First-principles data

## Sn3SiO8 (space group C2)
vdW-DF-C09 results
remark: doubtful: it includes the strain energy of another functional's geometry
energy of mixing from SnO2 and SiO2 in the I-4 structure: 3.830 meV/atom